DFT results

[optB88-vdW//rev-vdW-DF2] loss of one H atom from adsorbed SiHBr to the W(110) surface, leaving SiBr* and H* (remark: not checked against measurements): reaction energy (each species adsorbed separately) = -0.49 eV
[r2SCAN+rVV10] bare NiSi(010), in the setting Pnma, whose b is the shortest axis, reaction Ru(tmm)(CO)3 → Ru(tmm)(CO)2* + CO* (Ru(tmm)(CO)3 = tricarbonyl(trimethylenemethane)ruthenium) at a full inhibitor layer of aniline (bound by aniline → C6H6N* + H*; 2.7 per nm²), less one molecule per cell,, 1.13 nm² cell (remark: not checked against measurements; other bonds change too; the slab has a lower form): reaction energy (from the separated reactants to the adsorbed products) = -1.54 eV
[RPBE//rev-vdW-DF2] cyclo[C(CH(CH2)(CH3))CHCHC(CH3)CHCH]* → cyclo[C(C(CH2)(CH3))CHCHC(CH3)CHCH]* + H* on Ru(10-15) (remark: not checked against measurements): reaction energy (each species adsorbed separately) = -0.44 eV
[optB88-vdW//rev-vdW-DF2] loss of one Cl atom from adsorbed BCl3 to the Rh(111) surface, leaving BCl2* and Cl* (remark: not checked against measurements): reaction energy (each species adsorbed separately) = -0.69 eV